Simulation summary

O-deficient site (V_O) with added N close to the a-Al2O3/a-InGaZnO4 interface, d_int = 2.4 Å (in a-InGaZnO4, from interface #1)
functional: r2SCAN meta-GGA
remark: one site in one model; a metastable level in HSE06; the glass itself may hold the carrier; includes a wider rearrangement of the stack; the same calculation in HSE06 missed its lab check
thermodynamic charge-state transition energy (+1/0) measured from the valence band top of amorphous InGaZnO4: 0.96 eV

CH2NC* ⟶ CHNC* + H* at the Ni-terminated (100) facet of δ-phase Ni2Si (lattice constants b < a < c)
functional: RPBE//rev-vdW-DF2
remark: not checked against measurements
ΔE_rxn (species adsorbed separately): 0.56 eV

Mo/N-terminated β-Mo2N(001) with adsorbed Mo(NH)(CO)3
functional: rev-vdW-DF2
r_max(C–O), adsorbate-internal bonds: 1.36 Å
molybdenum–nitrogen bond length in the adsorbate: 2.17 Å
nitrogen–hydrogen bond length in the adsorbate: 1.03 Å

SiO2(101) (α-cristobalite, 4.9 single silanols/nm²), band of the antisymmetric deformation of CH3 bonded to Si (2 modes per cell) at the reacting site after the step O-H* + SiMe2(NMe2)2 → O-SiMe(NMe2)2* + CH4, lateral cell size 1.6 nm²
functional: DFT (PBEsol)
remark: not checked against measurements; the product may have lower forms
infrared intensity per cell for polarization perpendicular to the surface: 4.3 km/mol

amorphous InGaZnO4 of low density (4.75 g/cm³), O atom (bonded to 1 Ga and 2 Zn; 3.71 Å from the defect) at an O vacancy (charge 0; the missing O was bonded to 1 In, 1 Ga and 1 Zn; nearest metals In at 1.5 Å, Zn at 1.7 Å, Ga at 2.7 Å, Zn at 2.9 Å and Zn at 3.5 Å)
functional: r2SCAN meta-GGA
remark: not checked against measurements; a learned potential made the glass; includes a lasting rearrangement of the glass; with the core hole its sign may differ
initial-state chemical shift of the O 1s binding energy from its mean in the defect-free film: 0.08 eV
O 1s BE shift (initial state only, same atom, defective minus pristine): -0.05 eV

Ta5N6 in P63/mcm, Al on N's site
functional: r2SCAN meta-GGA
remark: not checked against measurements; the ideal crystal is unstable in this method
solution energy of Al relative to bulk Al and N2: 2.88 eV

the gas-phase ligand exchange AlCl3 + Si2H6 → AlHCl2 + SiH3SiH2Cl
functional: CCSD(T)//ωB97X-D3(BJ)
remark: not checked against measurements
ΔH_rxn at 298 K: 63.1 kJ/mol

the reaction SiH4* + F* → SiH3* + HF* on Si-terminated IrSi(011) (axes b < a < c)
functional: harmonic transition-state theory on r²SCAN+rVV10//rev-vdW-DF2
remark: the same calculation in rev-vdW-DF2 missed its lab check on barriers
log10 of the forward rate constant in s⁻¹ at 200 °C, per site at unit coverages: -6.1
log10 of the forward rate constant in s⁻¹ at 300 °C, per site at unit coverages: -3.0
log10 of the forward rate constant in s⁻¹ at 400 °C, per site at unit coverages: -0.8
base-10 logarithm of the per-site reverse rate constant in s⁻¹ at 300 °C and unit coverages: -1.7

gas-phase dissociative electron attachment e⁻ + GeH3(vinyl) → GeH2(vinyl) + H⁻
functional: PBE0-D3(BJ)//ωB97X-D3(BJ)
remark: not checked against measurements
thermochemical onset at 0 K: 2.78 eV

amorphous In-Ga-Zn oxide (In:Ga:Zn = 2:1:2), O atom (of those within 4 Å) whose 1s level changes most at an O vacancy holding one H (charge -1; with two electrons trapped on metals)
functional: LAK ΔSCF on r²SCAN geometries
remark: not checked against measurements; a learned potential made the glass; most sites may ionize in a larger cell; some sites aren't minima in HSE06; some sites include a lasting rearrangement of the glass; most sites are probably less stable than at charge +1
dispersion (1 s.d.) of oxygen 1s core-level shifts among 10 sites: 0.55 eV

S interstitial at the asymmetric Σ75 (3 -4 0)/(2 -11 10) grain boundary in fcc Cu (misorientation 52.2°), position 2 in the MLIP stability order of 62 sites (most stable = 1), coverage of 1.04 solute atoms per nm²
functional: PBEsol + Landauer transport
remark: the same calculation in r2SCAN missed its lab check on pure metals' clean boundaries
ΔRA relative to the clean boundary: 0.101 fΩ m²
ASR (area-specific resistance): 0.296 fΩ m²
average reflection probability R: 25.7 %
conductance per area from the Landauer formula: 0.8684 ×10¹⁵ S/m²

TiC in Fm-3m, Mg_i migration
functional: r2SCAN meta-GGA
net Bader charge of the Mg atom in the transition state: 1.55 e
μ(Mg) at the transition state: 0.0 Bohr magnetons
relaxation volume at the saddle point: 20.1 Å^3
nearest magnesium-carbon distance at the transition state: 1.87 Å
nearest magnesium-titanium distance at the transition state: 2.08 Å

monoclinic HfO2, (N_O–N_O) defect complex, charge +3, spin 1/2, on the O site with 3 Hf at a mean 2.08 Å and the O site with 3 Hf at a mean 2.08 Å, about C1 symmetry, nucleus: O with 4 Hf at 2.11 to 2.29 Å, 2.81 Å from the atom with the most spin
functional: HSE06 hybrid DFT
¹⁷O A-tensor eigenvalue of smallest magnitude: -0.82 MHz
intermediate-magnitude principal value of the ¹⁷O hyperfine tensor: -1.04 MHz
largest-magnitude principal value of the ¹⁷O hyperfine tensor: -8.31 MHz
core-polarization contribution to the ¹⁷O isotropic hyperfine coupling constant: 1.71 MHz

reaction AlH3(N(CH3)3)* → AlH3* + N(CH3)3* on Al/Ni-terminated NiAl(110) precovered with 3.2 CH2CHCH2 per nm², simulation cell of 0.94 nm² in the surface plane
functional: r²SCAN+rVV10//rev-vdW-DF2
remark: the same calculation in rev-vdW-DF2 missed its lab check on clean surfaces' barriers; only an estimate, as no saddle converged; the clean surface's value is doubtful
E_TS(covered) − E_TS(clean), both relative to the gas phase: 0.14 eV

the gas-phase ion-pair formation e⁻ + Rh(O2CH) → Rh⁺ + O2CH⁻ + e⁻
functional: r²SCAN-D4//ωB97X-D3(BJ)
remark: not checked against measurements; an atom's spin-orbit lowering may be too small
thermochemical onset at 0 K: 7.99 eV

NiSi in Pnma, Al solute, chemical potentials bounded by the elemental phases or spontaneous vacancy formation, competing compounds not considered
functional: RPBE on r²SCAN geometries
remark: the same calculation in r2SCAN missed its lab check; this route is in doubt
equilibrium E_a for Si-vacancy-assisted diffusion from the ground-state site, Ni-rich: 1.95 eV
equilibrium activation energy for diffusion by the Si vacancy mechanism, relative to its most stable site (Si-rich limit): 2.88 eV

Si monovacancy on the Si termination of CuAl2-type Ta2Si(211), surface atoms repositioned to the most stable arrangement identified in the cell of the ideal termination
functional: PBEsol + transition-state theory with r²SCAN vibrations
remark: the same calculation in r2SCAN missed its lab check on pure metals' adatoms; this form of the face wouldn't be stable in equilibrium
log10[D_d (cm²/s)] across [-111] at T = 300 °C: -23.4
log₁₀ δD (surface mass transport, cm³/s, 100 °C, across [-111], stoichiometric): -46.5
log₁₀ δD (surface mass transport, cm³/s, 300 °C, across [-111], stoichiometric): -33.4
log₁₀ δD (surface mass transport, cm³/s, 400 °C, across [-111], stoichiometric): -29.8

Ga-doped wurtzite Al0.83Sc0.17N with Ga on 50% of cation sites, zero pressure, single Ga24Al16Sc8N48 SQS realization, lowest switching path found with all atoms free to move independently, 48 f.u.
functional: HSE06 on r²SCAN+rVV10 geometries
calculated band gap (at the transition state): 3.78 eV

amorphous In-Ga-O with In:Ga = 1:5, O atom (bonded to 3 Ga; 3.85 Å from the defect) at interstitial H (charge -1; as a hydroxyl; nearest metals Ga at 2.3 Å, Ga at 2.4 Å, In at 2.6 Å, Ga at 2.8 Å and Ga at 3.0 Å)
functional: r2SCAN meta-GGA
remark: not checked against measurements; a learned potential made the glass; metals trap two of the electrons, and in HSE06 such forms are almost never as stable as charge +1; without the cell's charged background, about 0.2 eV higher per unit of positive charge; with the core hole its sign may differ
initial-state chemical shift of the O 1s binding energy from its mean in the defect-free film: -0.43 eV
O 1s BE shift (initial state only, same atom, defective minus pristine): -0.54 eV

pristine Mo(110), ordered monolayer of the phosphonic acid C18H39O3P (R-PO(OH)2 → RPO3H* + ½ H2, R = octadecyl), areal density 4.77 nm⁻², 1-molecule supercell
functional: r²SCAN+rVV10 on rev-vdW-DF2 geometries
remark: not checked against measurements
average reaction energy per adsorbate (uncoated surface and gas as reference, negative = favourable): -4.58 eV
bare-surface work function Φ_0: 4.76 eV

rutile TiO2 with 1.7 substitutions per nm² (2 F for one O) on its originally clean (110) facet, reaction O(surface) + 2 HF(g) → 2 F(surface) + H2O(g), lateral cell area of 1.15 nm²
functional: r²SCAN+rVV10
remark: not checked against measurements; a rebuilt layer, which a real surface needn't reach; sensitive to the slab's thickness
mean energy of reaction for building up this coverage from zero: -1.99 eV
mean reaction energy between 0.9 nm⁻² and this coverage: -1.92 eV

BCl3 adsorbed on Si(100)-(2×1), with one Cl on each dimer atom, coverage 0.85 per nm², intact
functional: r²SCAN+rVV10
remark: not checked against measurements
adsorption energy (negative if bound): -0.25 eV

gas-phase reaction of Ru(C6H6) with H2O giving the oxidative-addition product RuH(C6H6)(OH)
functional: transition-state theory with Eckart tunneling on PW6B95-D3(BJ)//ωB97X-D3(BJ) (ωB97X-V for some structures)
remark: the same calculation in ωB97M-V missed its lab check on rates; needs a change of spin, so may be far slower; may be far slower at low pressure
log10 k (k in cm³ molecule⁻¹ s⁻¹, 100 °C, singlet path, high-pressure limit): -17.1
log10 k (k in cm³ molecule⁻¹ s⁻¹, 200 °C, singlet path, high-pressure limit): -16.3
log10 k (k in cm³ molecule⁻¹ s⁻¹, 300 °C, singlet path, high-pressure limit): -15.7
log10 k (k in cm³ molecule⁻¹ s⁻¹, 400 °C, singlet path, high-pressure limit): -15.2

gaseous GeCp2⁻, doublet, rearranged, anion of: bis(cyclopentadienyl)germanium
functional: ωB97X-D3(BJ)
zero-point energy E_ZP: 4.500 eV

La in place of Hf at the 180° domain wall on (010) in polar orthorhombic (Pca21) Hf0.5Zr0.5O2, with the tetragonal pattern reversed and the polar layers in register, which is locally Pbca, cations ordered in planes that alternate along c, charge -1, defect at (0, 0, 0) of the non-polar parent's cell, one defect per 53 Å² of wall, wall moving with oxygen crossing the cation plane
functional: r²SCAN+rVV10
remark: not checked against measurements; uncorrected for its images' field, which can attract the wall
easier-direction activation barrier for a domain-wall step across the defect: 0.745 eV
barrier to the wall stepping through the defect in the less favorable direction: 0.838 eV
overall energy barrier for the domain wall to pass the defect, easier direction: 0.855 eV
overall energy barrier for the domain wall to pass the defect, harder direction: 0.934 eV

molybdenum–rhodium neutral-atom pair in isolation, lowest electronic state found, relative to the separated-atom limit
functional: scalar-relativistic LDA
remark: not checked against measurements
interaction energy at a separation of 0.7 Å: 909.0 eV
interaction energy at a separation of 0.8 Å: 529.1 eV
interaction energy at a separation of 0.9 Å: 307.5 eV
interaction energy at a separation of 1 Å: 181.3 eV
interaction energy at a separation of 1.1 Å: 107.3 eV
interaction energy at a separation of 1.2 Å: 62.57 eV

beta-Si3N4 in P63/m, Hf on Si's site next to Mg on Si's site, charge -1, C1 but nearly Cs symmetry, atom: the defect's Mg, with 4 N as neighbours
functional: r2SCAN meta-GGA
largest principal self-force constant with all other atoms frozen: 26.2 eV/Å²
self-force constant along the middle principal axis with the rest of the lattice frozen: 20.0 eV/Å²
on-site force constant along the softest direction (all other atoms fixed): 10.6 eV/Å²

TaIrTe4 in Pmn21, r2SCAN-relaxed structure, a < b < c
functional: LAK
remark: without dispersion, so weakly bound layers or chains may lie too far apart; its Fermi surface is small, so slight doping could change this greatly
ballistic conductance per unit area across the (001) plane: 0.00892 ×10¹⁵ S/m²
ballistic conductance per unit area across the (100) plane: 0.0630 ×10¹⁵ S/m²
ballistic conductance per unit area across the (010) plane: 0.00741 ×10¹⁵ S/m²
ballistic conductance per unit area across the (110) plane: 0.0604 ×10¹⁵ S/m²
ballistic conductance per unit area across the (101) plane: 0.0609 ×10¹⁵ S/m²
ballistic conductance per unit area across the (011) plane: 0.00821 ×10¹⁵ S/m²

dissociation of adsorbed N2 into 2 adsorbed N atoms on Rh(111) at a N precoverage of 6.0 nm⁻², simulation cell of 1.01 nm² in the surface plane
functional: RPBE//rev-vdW-DF2
remark: the layer rearranges into a lower form than its reference; the layer has a lower arrangement that the search missed
reverse reaction barrier with respect to separately adsorbed products: 1.79 eV

beta-Ga2O3 in C2/m, Ni_i defect
functional: G₀W₀@r²SCAN + r²SCAN relaxation energies
remark: a lower state may be missing; less sure for a partly filled d or f shell; the host's gap may be too narrow; not converged with the cell's size; not checked against measurements
(0/+1) level relative to the valence band maximum: 4.26 eV

clean α-Al2O3(0001) surface, surface Al atom (bonded to 3 O, and to O of the adsorbate; 0.4 Å above the adsorbate-free surface's top heavy atom) beside reacted hexafluoroacetylacetone (enol) (split into C5HF6O2 (on Al) and H (on O)), adsorbed at a surface density of 0.73 × 10¹⁴ per cm²
functional: r²SCAN+rVV10
remark: other products may be lower
shortest Al-O bond distance: 1.70 Å
maximum bond distance r_max(Al–O): 1.83 Å
r(Al_surf–O_ads): 1.84 Å

amorphous In-Zn-O with In:Zn = 1:1, O atom (neighbours Zn at 1.92 Å (which has 4 O), Zn at 1.97 Å (4 O), In at 2.09 Å (5 O), Zn at 2.19 Å (5 O); 2.55 Å from the defect) at interstitial H (charge 0; as H on metal; nearest metals Zn at 1.7 Å, Zn at 1.8 Å, In at 2.4 Å, Zn at 3.2 Å and In at 3.3 Å)
functional: LAK on r²SCAN geometries
remark: a learned potential made the glass; the structure isn't a minimum in HSE06; this form is never the stable one in HSE06
N_s↑ − N_s↓ in the atom's PAW sphere: 0.003 electrons
l = 1 projected spin population in the atom's PAW augmentation sphere: 0.139 electrons